Simulation summary

gas-phase reaction Al(CH3)BrCl → AlBr + CH3Cl / transition-state theory on ωB97M(2)//PBE0-D3(BJ) with Lindemann falloff (remark: the same calculation in ωB97M-V missed its lab check on main-group rates; the program warned about an electronic state) / log10 of the rate constant in s⁻¹ at 300 °C in 100 Pa of N2: -26.3
gas-phase reaction Al(C2H5)2(acac) → AlH(C2H5)(acac) + C2H4, acac: acetylacetonate / transition-state theory on ωB97M-V//PBE0-D3(BJ) with Lindemann falloff (remark: this method missed its lab check on main-group rates) / log10 of the rate constant in s⁻¹ at 300 °C in 100 Pa of N2: -7.6
P penetration into Ir(111), 1.7 P atoms/nm², from its most stable site on the surface to that 2.15 to 4.3 Å deep / rev-vdW-DF2 + harmonic transition-state theory (remark: not checked against measurements; the saddle leads to a state with a displaced host atom) / log₁₀ rate constant (s⁻¹) at 200 °C: -47.2 / log₁₀ rate constant (s⁻¹) at 300 °C: -36.8 / log₁₀ rate constant (s⁻¹) at 400 °C: -29.4
gas-phase reaction Rh(MeCp)(chd) → Rh(cyclo[CH2CHCHCHCHCH]) + MeCpH, MeCpH: 1-methylcyclopentadiene, chd: 1,3-cyclohexadiene / transition-state theory on PBE0-D3(BJ) with Lindemann falloff (remark: the same calculation in ωB97M-V missed its lab check on main-group rates; the saddle lies below the separated products; a ground state's spin is unsure) / log10 of the rate constant in s⁻¹ at 300 °C in 100 Pa of N2: -12.4
MgSiO3 (amorphous), reaction Si-O + NH3 → Si-NH2 + H-O of one molecule with one Si-O bond, at one 1.63 Å bond picked as typical, with the attacked Si bonded to 4 O, and the leaving O to 2 Si at an angle of 125° to the bond / transition-state theory on r²SCAN+rVV10 (remark: not checked against measurements; a learned potential made the glass; other bonds change too; may be several orders of magnitude too high; the search is unsure in glasses with a metal; includes the molecule's move from another atom, where it may react more easily; rough, as the saddle's unstable mode wasn't resolved; no tunnelling or back reaction) / log₁₀ of the elementary-step rate constant in s⁻¹ once the molecule has reached the bond, at 25 °C: -51.3
F penetration into Rh(111), 1.8 F atoms/nm², from its most stable site on the surface to that 2.15 to 4.3 Å deep / BEEF-vdW + harmonic transition-state theory on rescaled rev-vdW-DF2 geometries and vibrations (remark: not checked against measurements; the saddle leads to a state with a displaced host atom) / log₁₀ rate constant (s⁻¹) at 200 °C: -56.4 / log₁₀ rate constant (s⁻¹) at 300 °C: -44.5 / log₁₀ rate constant (s⁻¹) at 400 °C: -36.1
amorphous SiBCN with 8% H (modelled as Si28B24N54C8H10), reaction Si-N + H2O → Si-OH + H-N of one molecule with one Si-N bond, at one 1.86 Å bond picked for a low transition state, with the attacked Si bonded to 3 N and 1 C, and the leaving N to 3 Si at angles of 107° and 119° to the bond / transition-state theory on r²SCAN+rVV10 (remark: not checked against measurements; the glass is a bond-switching model; this glass's gap and easiest reactions may be those of defects; no tunnelling or back reaction) / log₁₀ of the elementary-step rate constant in s⁻¹ once the molecule has reached the bond, at 400 °C: 11.9 / log10 of the number of reactions per bond per second at 400 °C when equilibrated with the gas at 1 bar: 9.6 / log₁₀ of the elementary-step rate constant in s⁻¹ once the molecule has reached the bond, at 900 °C: 12.4 / log10 of the number of reactions per bond per second at 900 °C when equilibrated with the gas at 1 bar: 7.6
the gas-phase reaction Si2Cl6 → SiCl4 + SiCl2 / transition-state theory on PBE0-D3(BJ) with Lindemann falloff (remark: the same calculation in ωB97M-V missed its lab check on main-group rates) / log10 of the rate constant in s⁻¹ at 300 °C in 100 Pa of N2: -3.9
C diffusion from a deeper to a shallower site at Al/Co-terminated CoAl(110), 1.5 C atoms/nm², from its most stable site 2.15 to 4.3 Å deep to that up to 2.15 Å deep / r²SCAN+rVV10 + harmonic transition-state theory on rescaled rev-vdW-DF2 geometries and vibrations (remark: not checked against measurements; the slab may have a lower magnetic state; a whole plane shifted sideways, so it may depend on the slab's size) / log₁₀ rate constant (s⁻¹) at 200 °C: 5.2 / log₁₀ rate constant (s⁻¹) at 300 °C: 6.6 / log₁₀ rate constant (s⁻¹) at 400 °C: 7.6
outward diffusion of O at the Al-terminated γ-TiAl(110) surface, indices of the four-atom cell, 1.5 O atoms/nm², from its most stable site up to 2.15 Å deep to that on the surface / r²SCAN+rVV10 + harmonic transition-state theory on rescaled rev-vdW-DF2 geometries and vibrations (remark: not checked against measurements; the slab may have a lower magnetic state) / log₁₀ rate constant (s⁻¹) at 200 °C: 0.6 / log₁₀ rate constant (s⁻¹) at 300 °C: 2.8 / log₁₀ rate constant (s⁻¹) at 400 °C: 4.3
organosilica glass (SiCOH) with Si:CH3 = 3:1 (model composition Si30C10O55H30), reaction Si-CH3 + H2O → Si-OH + CH4 of one molecule with one Si-CH3 bond, at one 1.83 Å bond picked for a low transition state, with the attacked Si bonded to 3 O and 1 C, and the leaving C to 3 H and 1 Si at angles of 109°, 111° and 113° to the bond / transition-state theory on r²SCAN+rVV10 (remark: not checked against measurements; the glass is a bond-switching model; may be several orders of magnitude too high; no tunnelling or back reaction) / log₁₀ of the elementary-step rate constant in s⁻¹ once the molecule has reached the bond, at 25 °C: -16.9 / log10 of the number of reactions per bond per second at 25 °C when equilibrated with the gas at 1 bar: -18.3
Si2N2O (amorphous), reaction Si-O + NH3 → Si-NH2 + H-O of one molecule with one Si-O bond, at one 1.61 Å bond picked as typical, with the attacked Si bonded to 3 O and 1 N, and the leaving O to 2 Si at an angle of 122° to the bond / transition-state theory on r²SCAN+rVV10 (remark: not checked against measurements; a learned potential made the glass; other bonds change too; may be several orders of magnitude too high; includes the molecule's move from another atom, where it may react more easily; the attacked bond doesn't fully break; no tunnelling or back reaction) / log₁₀ of the elementary-step rate constant in s⁻¹ once the molecule has reached the bond, at 25 °C: -32.0